We ran r2SCAN with semicore states on a Zn atom (bonded to 3 O at 1.83 to 2.01 Å) in a-InGaZnO4 at a low density of 4.75 g/cm³ (sample 2, generated by quenching, no defect introduced) (remark: such values missed their lab check; a learned potential made the glass) and found that its QCC C_Q for Zn-67 is 53.7 MHz.